Calculated properties

We ran r²SCAN + spin-orbit coupling on triclinic NH₄Mg(HSO₄)(SO₄)·2H₂O [P1̄] and found that its spin splitting of the valence band is 0.00 meV, its k-linear spin-splitting coefficient of the valence band is 0.00 eV Å, its spin splitting of the conduction band is 0.00 meV and its conduction-band spin-splitting coefficient α is 0.00 eV Å.